Simulation summary

With SevenNet-l3i5 (machine-learned potential), we obtain for NbPb2BiO6 (space group Pmm2, No. 25) a lowest optical phonon at the zone centre (negative if imaginary) of -132.6 cm⁻¹.
With PET-OMat-S (machine-learned potential), we obtain for HfWN2 (space group P3m1) a lowest optical phonon at the zone centre (negative if imaginary) of 101.0 cm⁻¹.
Calculations on TiSi (space group Cmmm, No. 65) (-1% biaxial strain parallel to (010)) with MACE-MPA-0 (machine-learned potential) yield a volume of 14 Å³/atom.
Calculations on MgNiSe2 (space group Cm) with PET-OMat-S (machine-learned potential) yield a shear modulus (Hill average) of 12.66 GPa and a Young's modulus (Hill average) of 34.90 GPa.